DFT results

Calculations on the (11-20) surface of Zr4C3P (space group R-3m) (5.1 Å film) with HSE yield a vacuum work function of 3.71 eV.
Calculations on the C₃HfNb₂ (101̄0) surface (space group P3̄m1, no. 164) (11.0 Å film) with r²SCAN yield a mean density of states in a window of roughly ±0.2 eV centred on E_F of 0.255 states/eV per atom.
With GGA-PBEsol, we obtain for MgCu2TiS4 (space group I-4) a VRH shear modulus G of 17.94 GPa, a Hill-averaged Young's modulus of 50.11 GPa, an elastic stiffness constant C11 of 98.24 GPa, an elastic stiffness constant C12 of 69.49 GPa, an elastic stiffness constant C13 of 73.09 GPa and an elastic stiffness constant C33 of 97.76 GPa.
Calculations on Bi₂In₄Li₂SSe₃ (space group C2, no. 5) with GGA-PBEsol yield a heat of formation of -0.49 eV atom⁻¹.